Ga7AlAs8 in F-43m, point defect Rh_Ga, an ordered alloy, on the 4a site with 4 As neighbours at a mean 2.46 Å / DFT-r2SCAN (remark: the spin is unsure) / local magnetic moment on the Rh atom in charge state -1, within its PAW sphere 0.47 μ_B / local magnetic moment on the Rh atom in charge state -2, within its PAW sphere 0.97 μ_B
In2O3 in the amorphous phase, O atom (bonded to 3 In; 2.64 Å from the defect) at interstitial H (charge -1; as a hydroxyl; nearest metals In at 2.6 Å, In at 2.7 Å, In at 2.8 Å, In at 3.5 Å and In at 3.6 Å) / DFT-r2SCAN (remark: such values missed their lab check; a learned potential made the glass; the structure isn't a minimum in HSE06; it may ionize in a larger cell; metals trap two of the electrons, and in HSE06 such forms are almost never as stable as charge +1; includes a lasting rearrangement of the glass) / ¹⁷O quadrupolar coupling constant C_Q 4.34 MHz / electric-field-gradient (EFG) asymmetry η 0.64
amorphous phase of In-Ga-Zn-O with 2:3:1 cation stoichiometry, In atom (bonded to 6 O; 3.51 Å from the defect) at an O vacancy holding two H (charge 0; as two H on metals; the missing O was bonded to 1 In, 2 Ga and 1 Zn; nearest metals Ga at 2.0 Å, Ga at 2.2 Å, In at 2.3 Å, Zn at 2.8 Å and Ga at 3.4 Å) / LAK on r²SCAN geometries (remark: such values missed their lab check, which had only other elements; a learned potential made the glass) / ¹¹⁵In nuclear quadrupole coupling constant (C_Q) -268 MHz
pre-reaction complex for the gas-phase abstraction reaction TaI5 + GeH3 → TaI4 + GeH3I, doublet / PBE0-D3(BJ)//ωB97X-D3(BJ) (remark: not checked against measurements; strong spin-orbit coupling is left out) / H − H(separated reactants) at 298 K -31.2 kJ/mol
borophosphosilicate glass (BPSG) with 3 B and 2 P atoms per 14 Si atoms (Si28B6P4O75 cell), reaction B-O + CH3OH → B-OCH3 + H-O of one molecule with one B-O bond, at one 1.36 Å bond picked as typical, with the attacked B bonded to 3 O, and the leaving O to 1 B and 1 Si at an angle of 139° to the bond / transition-state theory on r²SCAN+rVV10 (remark: not checked against measurements; the glass is a bond-switching model; other bonds change too; may be several orders of magnitude too high; no tunnelling or back reaction) / log10 of the rate in s⁻¹, normalized per bond, at the equilibrium gas loading for 1 bar and 25 °C -16.5
HfZrO4 in Pc, nearest-neighbor Sc_Hf–H_i pair, net spin 0 μB at charge 0 and 1 μB at charge -1 / DFT-HSE06 (remark: one charge is never the lowest (negative U); such values missed their lab check) / energy released on relaxing charge state 0 from the equilibrium geometry of charge state -1 to its own 1.14 eV / S (q = 0, from the q = -1 geometry) 22 / effective vibrational quantum ħΩ at charge 0 along the generalized coordinate Q between charge states 0 and -1 46 meV / effective vibrational quantum ħΩ at charge -1 along the generalized coordinate Q between charge states 0 and -1 41 meV
amorphous In-Zn oxide (In:Zn = 1:2), Zn atom (neighbours O at 1.91, 1.98, 2.02 and 2.10 Å; nearest metal In at 2.91 Å; 2.51 Å from the defect) at an O vacancy (charge +2; the missing O was bonded to 1 In and 3 Zn; nearest metals Zn at 2.5 Å, In at 2.8 Å, Zn at 2.9 Å, Zn at 3.0 Å and Zn at 3.1 Å) / DFT-r2SCAN (remark: such values missed their lab check; a learned potential made the glass) / ⁶⁷Zn quadrupolar coupling constant C_Q 54.3 MHz / electric-field-gradient (EFG) asymmetry η 0.28
amorphous phase of In-Ga-Zn-O with 2:1:1 cation stoichiometry, O atom (bonded to 2 In, 1 Ga and 1 Zn; 2.75 Å from the defect) at an O vacancy holding one H (charge -1; as H on metal; the missing O was bonded to 1 In, 2 Ga and 1 Zn; nearest metals Ga at 1.6 Å, Ga at 1.6 Å, Zn at 2.1 Å, In at 2.1 Å and In at 3.7 Å) / DFT-r2SCAN (remark: not checked against measurements; a learned potential made the glass; it may ionize in a larger cell; metals trap two of the electrons, and in HSE06 such forms are almost never as stable as charge +1; without the cell's charged background, about 0.2 eV higher per unit of positive charge; with the core hole its sign may differ) / initial-state chemical shift of the O 1s binding energy from its mean in the defect-free film -0.12 eV / O 1s BE shift (initial state only, same atom, defective minus pristine) -0.17 eV
4H-SiC in P6_3mc, nearest-neighbor Cl_C–N_C pair, 4H polytype, charge +1, spin 1/2, on the hexagonal site of C and the hexagonal site of C, about C1 symmetry, nucleus: C with 4 Si at 1.87 to 1.89 Å, 4.36 Å from the atom with the most spin / DFT-HSE06 / isotropic HFCC for ¹³C 20.9 MHz / axial component b of the carbon-13 hyperfine tensor (A∥ = a + 2b) 1.22 MHz / integrated spin magnetization in the atom's Voronoi volume 0.013 electrons / net s-electron spin within the atom's projector augmented-wave sphere 0.003 electrons / l = 1 component of the spin population in the atom's PAW sphere 0.006 electrons
exit-channel complex of the gas-phase InF3 + SiH2I2 → InF2I + SiH2FI ligand exchange, singlet / PW6B95-D3(BJ)//ωB97X-D3(BJ) (remark: not checked against measurements) / H − H(separated reactants) at 298 K -198.8 kJ/mol
Ti3SiC2 in P6_3/mmc, vacancy-assisted Os migration, on Si's site, paired with a vacancy of Si / PBEsol on r²SCAN geometries (remark: the same calculation in r2SCAN missed its lab check; diffusion in real samples may be far faster) / activation energy of diffusion with equilibrium vacancies, referenced to bulk Si 3.22 eV
diamond cubic Si in Fd-3m, nearest-neighbor Se_Si–Zn_Si pair, charge +1, spin 1/2, about Cs symmetry, nucleus: Si with 1 Zn at 2.33 Å and 3 Si at 2.33 to 2.34 Å, 4.0 Å from the atom with the most spin / DFT-HSE06 (remark: probably depends on the cell's size; rough, as it's sensitive to the k-mesh; the isotropic part lacks core polarization) / A_iso(²⁹Si) 11.0 MHz / ²⁹Si anisotropic hyperfine parameter b (with A∥ = a + 2b) -1.23 MHz
AuAl2 in Fm-3m / RPBE on rescaled r²SCAN geometries (remark: not checked against measurements) / ballistic conductance per cross-sectional area of the bulk crystal for [110] transport at 300 K 0.698 ×10¹⁵ S/m²
gaseous SiH2Cl, name: chlorosilyl radical / binary-encounter-Bethe (BEB) theory on G0W0 levels//ωB97X-D3(BJ) (remark: not checked against measurements) / incident electron energy at maximum ionization cross section 62 eV
Li-doped ZnTe (F-43m, 6.25% of Zn sites substituted, 1.1×10²¹ cm⁻³), periodic array of neutral dopants, at the undoped r2SCAN+rVV10 lattice, no spin-orbit coupling / DFT-r2SCAN (remark: not checked against measurements) / change in VBM energy due to doping, with the host atom cores as reference 0.070 eV / Bloch character retained by the valence band edge 98 % / Li character of the VBM 0.5 % / conduction-band shift ΔEc relative to the undoped crystal, aligned at the host cores 0.164 eV / Bloch character retained by the conduction band edge 92 % / CBM weight on Li 0.3 %
regular Si-Si bond with added 2 H near the interface of SiO2 on relaxed Si0.5Ge0.5(001), 0.7 Å into the Si0.5Ge0.5 from interface 2 / DFT-HSE06 (remark: one site in one model; not checked against measurements) / binding energy (positive if bound) relative to 2 separate atoms of interstitial H 8.6 Å into the Si0.5Ge0.5 (Fermi level at the VBM of Si0.5Ge0.5) 2.24 eV / binding energy (positive if bound) relative to 2 separate atoms of interstitial H 8.6 Å into the Si0.5Ge0.5 (Fermi level at mid-gap of Si0.5Ge0.5) 2.79 eV / binding energy (positive if bound) relative to 2 separate atoms of interstitial H 8.6 Å into the Si0.5Ge0.5 (Fermi level at the CBM of Si0.5Ge0.5) 1.86 eV